| Formula | Space group | Method | Remark | Result |
|---|---|---|---|---|
| Cr5B2 | Pmmn | r2SCAN | - | magnetic moment 0.00 μB/atom |
| NiCrF6 | R-3 | r2SCAN+rVV10 | - | atomic volume 11.0 A^3/atom |
| Rb2PdCr2Te4 | Pm | a test of r2SCAN+rVV10's magnetic order (no splitting calculated) | not an altermagnet | mean altermagnetic spin-splitting energy calculated with the HSE06 hybrid functional 0.000 eV |
| CsScGeI6 | F-43m | r2SCAN+rVV10 | - | formation energy from the elements -1.02 eV per atom |